Calculations on orthorhombic MgHg2Te3 (Cmc2_1) with r²SCAN yield an electron effective mass m* of 0.07 mₑ.

Calculations on LaSc3O6 (R3) with r²SCAN (remark: doubtful) yield an electron effective mass m* of 3.30 mₑ.